1. rhombohedral InGa3S4 (#160), point defect V_S (q = 0) (site 1 of 4), 32-atom cell, from the pure elements: LDA (remark: doubtful: it includes the strain energy of another functional's geometry) formation energy 3.39 eV
2. trigonal PbSi2C3 (#156), point defect V_C (q = 0) (site 4 of 6), 36-atom cell, from the pure elements: vdW-DF-C09 (remark: doubtful: it includes the strain energy of another functional's geometry) formation energy 3.47 eV
3. NbW3S5Te3 (P3m1), neutral W-on-Te antisite (site 1 of 3), 36-atom cell, from the pure elements: MACE-MPA-0 (machine-learned potential) (remark: doubtful: it includes the strain energy of another functional's geometry) formation energy 2.92 eV
4. tetragonal MoPd4 (#87), point defect Mo_Pd (q = 0), 30-atom cell, Mo-rich: PET-OMat-S (machine-learned potential) formation energy 0.47 eV
5. rhombohedral Bi4SeS2 (#166), point defect S_Se (q = 0), 28-atom cell, from the pure elements: r²SCAN+D3(BJ) formation energy -0.06 eV
6. triclinic Pt2Pd4GeSi2 (#1), point defect Pd_Pt (q = 0) (3-fold site), 27-atom cell, from the pure elements: HSE06 (remark: doubtful: it includes the strain energy of another functional's geometry) formation energy -0.18 eV
7. MnS2O6F2 (P-3), neutral Mn-on-S antisite, 33-atom cell, from the pure elements: r2SCAN (remark: doubtful: it includes the strain energy of another functional's geometry) formation energy 0.49 eV
8. monoclinic ScInGaN3 (#12), point defect V_N (q = 0) (next to 3 Ga, 1 In and 2 Sc), 24-atom cell, from the pure elements: MACE-MPA-0 (machine-learned potential) formation energy 2.17 eV